{"formula": "bare Ru(0001) surface", "case": "reaction [C4H4S]* + Ru(tmm)(CO)3 → [C4H4S]Ru(tmm)(CO)2* + CO (Ru(tmm)(CO)3 = tricarbonyl(trimethylenemethane)ruthenium) at a full inhibitor layer of thiophene (bound by thiophene → C4H4S*; 2.5 per nm²), cell footprint 1.57 nm²", "xc": "r2SCAN+rVV10", "remark": "not checked against measurements", "reaction energy from the separated reactants to the adsorbed products [eV]": -1.64}